First-principles data

Within revPBE, IrNiSi [P6₃/mmc, No. 194] is found to have an atomic volume of 12 Å^3/atom.